We ran PBEsol ΔSCF on r2SCAN+rVV10 geometries on an F atom (in F3S, which has no bond to the surface; bonded to S; F-S 1.58 Å) of reacted SF6 (split into F3S (with no bond to the surface), F (on In), F (on As) and F (on Ga)) on clean In₀.₅Ga₀.₅As(110) (coverage 0.69 per nm²) (remark: not checked against measurements; the alloy is an ordered stand-in; other products may be lower; less sure, as electrons probably drifted into a level that the hole pulls down) and found that its core-level F 1s binding-energy shift (relative to F bonded to S in gaseous SF6) is -2.21 eV.
We ran r2SCAN ΔSCF on r2SCAN+rVV10 geometries on an F atom (in C4HF6; bonded to C; F-C 1.31 Å; one of 2 alike) of reacted hexafluorobutadiene (turned into C4HF6 (with H from the slab, on Ru)) on Ru(0001) slab with H adatoms in threefold fcc sites at full monolayer coverage (coverage 0.99 per nm²) (remark: not checked against measurements; other products may be lower) and found that its core-level F 1s binding-energy shift (relative to F bonded to C in gaseous C4F6, F-C 1.31 Å, after adding the adsorbate-free surface's work function) is -2.17 eV, its initial-state part of the F 1s shift (relative to F bonded to C in gaseous C4F6, F-C 1.31 Å, after adding the adsorbate-free surface's work function) is -0.06 eV and its final-state (screening) part of the F 1s shift (relative to F bonded to C in gaseous C4F6, F-C 1.31 Å, after adding the adsorbate-free surface's work function) is -2.11 eV.
When an F atom (bonded to Si, and to Hf of the surface) of intact adsorbed SiF4 on monoclinic HfO₂ (-111) surface after fluorination (18.3 × 10¹⁴ F atoms/cm²) (coverage 0.76 per nm²) is calculated with r2SCAN ΔSCF on r2SCAN+rVV10 geometries (remark: not checked against measurements; the surface is metastable, as it has a lower form), the core-level F 1s binding-energy shift (relative to F bonded to Si in gaseous SiF4) is -0.20 eV, the initial-state part of the F 1s shift (relative to F bonded to Si in gaseous SiF4) is 1.35 eV and the final-state (screening) part of the F 1s shift (relative to F bonded to Si in gaseous SiF4) is -1.55 eV.
When an F atom (bonded to C) of gaseous fluoromethane (CH3F) (isolated molecule) is calculated with all-electron r2SCAN ΔSCF on r2SCAN+rVV10 geometries, the core-level F 1s binding-energy shift (relative to F bonded to H in gaseous HF) is -1.43 eV.
When an F atom (bonded to Ge of the surface; one of 2 alike) of reacted F2 (split into 2 × F (on Ge)) on Ge(100)-(2×1) with one OH and one H coadsorbed on each dimer in a non-alternating arrangement along the row (coverage 0.78 per nm²) is calculated with HSE06 ΔSCF on r2SCAN+rVV10 geometries (remark: not checked against measurements; other products may be lower), the core-level F 1s binding-energy shift (relative to F bonded to F in gaseous F2) is -7.65 eV.
When an F atom (in F5Mo; bonded to Mo, and to Zn of the surface; F-Mo 2.09 Å, F-surface Zn 1.94 Å) of reacted MoF6 (split into F5MoO (with O from the slab, on Zn) and F (on Zn)) on bare wurtzite ZnO(10-10) (coverage 0.75 per nm²) is calculated with r2SCAN ΔSCF on r2SCAN+rVV10 geometries (remark: not checked against measurements; other products may be lower), the core-level F 1s binding-energy shift (relative to F bonded to Mo in gaseous MoF6) is -3.41 eV, the initial-state part of the F 1s shift (relative to F bonded to Mo in gaseous MoF6) is -2.58 eV and the final-state (screening) part of the F 1s shift (relative to F bonded to Mo in gaseous MoF6) is -0.83 eV.
When an F atom (in F5Mo; bonded to Mo; one of 5 alike) of the adsorbed product of the step MoF6 → MoF5* + F* on bare Pt(111) (coverage 0.94 per nm²) is calculated with RPBE ΔSCF on r2SCAN+rVV10 geometries (remark: not checked against measurements; the program warned about the relaxation's electronic state; the product may have lower forms; a charge-transfer final state, so the main line may lie higher), the core-level F 1s binding-energy shift (relative to F bonded to Mo in gaseous MoF6, after adding the adsorbate-free surface's work function) is -4.11 eV.
When an F atom (bonded to P) of intact adsorbed PF5 on hydroxylated α-Al₂O₃(0001) slab carrying 15.3 bridging OH groups per square nanometer of surface (coverage 0.73 per nm²) is calculated with PBEsol ΔSCF on r2SCAN+rVV10 geometries (remark: not checked against measurements; at best metastable, as a reacted form is lower; a bond of the surface opens), the core-level F 1s binding-energy shift (relative to F bonded to P in gaseous PF5, a mean over 5 such atoms) is -3.90 eV.